{"compound": "gaseous c-C4F7", "system": "name: heptafluorocyclobutyl radical", "method": "ωB97X-D3(BJ)", "min. signed Hirshfeld charge on one F atom [e]": -0.07, "max. Hirshfeld charge on one F atom [e]": -0.01, "min. signed Hirshfeld charge on one C atom [e]": 0.06, "max. Hirshfeld charge on one C atom [e]": 0.12, "lowest Hirshfeld spin population (N_α − N_β) on one F atom": 0.01, "max. Hirshfeld spin on any one F atom": 0.13}
{"compound": "gaseous Htfac⁻", "system": "doublet, anion of: trifluoroacetylacetone (enol)", "method": "ωB97X-D3(BJ)", "min. signed Hirshfeld charge on one F atom [e]": -0.13, "max. Hirshfeld charge on one F atom [e]": -0.10, "minimum q_Hirshfeld over C atoms not bonded to H [e]": -0.08, "highest Hirshfeld charge among C atoms not bonded to H [e]": 0.17, "net charge on the OH group from Hirshfeld population analysis [e]": -0.13, "net charge on the CH group from Hirshfeld population analysis [e]": -0.16}
{"compound": "gaseous CF3CHFCHF2⁺", "system": "doublet, cation of: 1,1,1,2,3,3-hexafluoropropane", "method": "ωB97X-D3(BJ)", "min. signed Hirshfeld charge on one F atom [e]": -0.03, "max. Hirshfeld charge on one F atom [e]": 0.06, "lowest net charge of one CH group from Hirshfeld population analysis [e]": 0.26, "most positive Hirshfeld charge on a single CH group [e]": 0.42, "partial charge (Hirshfeld) of the C not bound to any H [e]": 0.23, "lowest Hirshfeld spin population (N_α − N_β) on one F atom": 0.00}
{"compound": "gaseous CF3CHF", "system": "name: 1,2,2,2-tetrafluoroethyl radical", "method": "ωB97X-D3(BJ)", "min. signed Hirshfeld charge on one F atom [e]": -0.09, "max. Hirshfeld charge on one F atom [e]": -0.05, "net charge on the CH group from Hirshfeld population analysis [e]": 0.10, "partial charge (Hirshfeld) of the C not bound to any H [e]": 0.19, "lowest Hirshfeld spin population (N_α − N_β) on one F atom": 0.04, "max. Hirshfeld spin on any one F atom": 0.14}
{"compound": "gaseous C2F5CH=CH2⁻", "system": "doublet, much stretched, anion of: 3,3,4,4,4-pentafluoro-1-butene", "method": "ωB97X-D3(BJ)", "remark": "the ion is at best metastable", "min. signed Hirshfeld charge on one F atom [e]": -0.49, "max. Hirshfeld charge on one F atom [e]": -0.08, "lowest Hirshfeld spin population (N_α − N_β) on one F atom": 0.00, "max. Hirshfeld spin on any one F atom": 0.19}
{"compound": "gaseous C2F3Br", "system": "name: bromotrifluoroethylene", "method": "ωB97X-D3(BJ)", "min. signed Hirshfeld charge on one F atom [e]": -0.06, "max. Hirshfeld charge on one F atom [e]": -0.04, "min. signed Hirshfeld charge on one C atom [e]": -0.02, "max. Hirshfeld charge on one C atom [e]": 0.11, "stockholder (Hirshfeld) charge on Br [e]": 0.05}